Computed values

With r2SCAN meta-GGA, we obtain for tetragonal Co2Ni4B3 [I4/mcm] (no spin) a mass per unit volume of 8.39 g/cm³, an E_coh of 5.38 eV per atom and a DOS at the Fermi level of 1.01 per eV per atom. With r2SCAN meta-GGA, we obtain for orthorhombic Hf4CuAl2 [Cmmm] a mass per unit volume of 10.76 g/cm³, an energy relative to the most stable decomposition products of 24 meV atom⁻¹, an E_coh of 5.55 eV per atom and a DOS at the Fermi level of 0.74 per eV per atom. With r2SCAN meta-GGA, we obtain for TiVO2 [R-3m] a ΔE_f of -2.35 eV per atom. Calculations on tetragonal BaSrAu4O4 [I-4m2] with HSE06 hybrid DFT yield a calculated smallest direct band-gap energy E_g,dir of 2.29 eV.